HSE06 hybrid DFT predicts that the (0001) Mg₄In₃ surface [P6₃/m] (slab thickness = 13.2 Å) has a computed band gap E_g of 0.0 eV. MACE-MPA-0 (machine-learned potential) predicts that HfTa₂Ge₂ [P4/mbm] (remark: without LO-TO splitting) has an ω_max(Γ) of 218 cm-1. WC predicts that a neutral As vacancy (site 8 of 8) in GaAl3As4 [R3m] (48-atom cell) (remark: doubtful: the moment doesn't fit the electron count, so bands are partly filled on this k-mesh) has a net magnetic moment of the simulation cell (spin only) of 0.765 μ_B and a largest local magnetic moment (spin contribution) of 0.073 μ_B. HSEsol predicts that a neutral Ga vacancy in ZrIn2Ga [I4/mmm] (36-atom cell) has a D(E) averaged from about 0.4 eV below to about 0.4 eV above E_F of 0.327 states/eV per atom. WC predicts that Sn₆S₅ [C2/m] has a D(E) averaged from about 0.4 eV below to about 0.4 eV above E_F of 0.278 states/eV per atom. r2SCAN+D3(BJ)-ATM+SOC predicts that SrPdP [P-6m2] has a mean atomic volume of 22 Å³/atom. HSEsol predicts that a neutral P-on-Ga antisite (next to 1 N) in Ga2Al2N3P [R3m] (32-atom cell) has a D(E) averaged from about 0.4 eV below to about 0.4 eV above E_F of 0.010 states/eV per atom. LDA+U predicts that the (010) Li₃SbNi₂O₆ surface [C2/m] (slab thickness = 4.5 Å) has a CBM depth below vacuum of 3.8 eV. HSE06 hybrid DFT gives a neutral Pd vacancy in Y2Pd2Ga [P4/mbm] (30-atom cell, from the pure elements) (remark: doubtful: it includes the strain energy of another functional's geometry) a defect formation energy of 1.6 eV. SevenNet-0 (machine-learned potential) predicts that BaY2O2 [I4/mmm] (remark: doubtful: it relaxed to a cell whose proportions differ from the given one's by over 8%) has a single-crystal elastic constant C44 of 6.18 GPa and a Poisson's ratio (Voigt–Reuss–Hill average) of 0.376. DFT (PBEsol) gives neutral titanium on the gallium site (Ti_Ga) in MgTi₂FeIr₂Ga₂ [P-4m2] (32-site supercell) a D(E) averaged from about 0.4 eV below to about 0.4 eV above E_F of 0.443 states/eV per atom, a near-E_F spin polarization of 30.96 %, a net magnetic moment of the simulation cell (spin only) of 2.039 μ_B and a largest local magnetic moment (spin contribution) of 0.747 μ_B. HSE06 hybrid DFT predicts that a (110)-oriented slab of PtHg (thickness ≈ 8 Å, Cd substituted for the outermost Hg) has a D(E) averaged from about 0.2 eV below to about 0.2 eV above E_F of 0.232 states/eV per atom.